DFT results

With MACE-MPA-0 (machine-learned potential), we obtain for InGaN$_2$ (P3m1) (+4.5% equibiaxial strain in (0001)) a volume of 14.8 Å³ per atom.